Calculations on Ti3NiSi4 (space group Pmc21) with PBE yield an a-axis length of 3.647 Å, a lattice constant b of 9.616 Å, a unit cell dimension c of 6.555 Å, a D_calc of 4.545 g/cm³, a mean distance to the closest neighbouring atom of 2.441 Å and a shortest Si–neighbor distance in the first coordination shell of 2.381 Å.
Calculations on CsGeCl3 (space group R3m) with PBEsol (remark: doubtful) yield a calculated smallest valence-to-conduction band gap at the same k-point of 1.200 eV.
Calculations on Ti2CS2 (space group I4/mmm) (at a pressure of 6 GPa) with PBEsol+D3(BJ)-ATM yield a calculated energy band gap of 0.00 eV.
Calculations on VMoCl6 (space group P-31m) ((10-10) in-plane biaxial strain of -1%) with rVV10 yield a unit cell dimension c of 5.782 Å, a D_calc of 3.213 g/cm³, a mean distance to the closest neighbouring atom of 2.405 Å, a shortest V–neighbor distance in the first coordination shell of 2.398 Å, a longest center-to-vertex distance in the V coordination polyhedron of 2.402 Å and a strain perpendicular to the (10-10) plane of 0.534 %.
With rSCAN, we obtain for AlPO4 (space group Pnma) a me* of 0.47 mₑ.
With PW91, we obtain for rock salt SnTe (remark: doubtful: it includes the strain energy of another functional's geometry) a ΔEf of -0.28 eV atom⁻¹. When it is measured, the formation enthalpy is -61.2 kJ/mol (NaCl structure (B1), 298 K).
With PBE, we obtain for GeSi2N4 (space group Pm) (uniaxial strain ε = +1.5% along [100]) a longest center-to-vertex distance in the N coordination polyhedron of 1.866 Å and an avg. transverse strain εT of -0.404 %.
Calculations on fcc Fe (space group Fm-3m) with PET-OMat-S (machine-learned potential) yield a longitudinal wave velocity of the polycrystalline aggregate of 5.201 km s⁻¹, an aggregate shear-wave velocity VS of 3.338 km s⁻¹ and a Debye temperature from elastic constants of 501.3 K. When Fe (Im-3m) is measured, the longitudinal speed of sound is 5.85 km/s (plate (bulk) velocity) and the transverse speed of sound is 3.29 km/s (298 K, isotropic medium value). When Fe (α, bcc, Im-3m) is measured, the Debye temperature is 467 K.